{"compound": "orthorhombic Mg3HgTe2Se2", "space_group": "Cmm2", "method": "WC", "remark": "doubtful: it includes the strain energy of another functional's geometry", "enthalpy of mixing ΔH_mix from the P-43m end members HgMg3Se4 and HgMg3Te4 [meV atom⁻¹]": 13.22}
{"compound": "rhombohedral Mg3HgTeSe3", "space_group": "R3m", "method": "LAK", "enthalpy of mixing ΔH_mix from the P-43m end members HgMg3Se4 and HgMg3Te4 [meV atom⁻¹]": 13.87}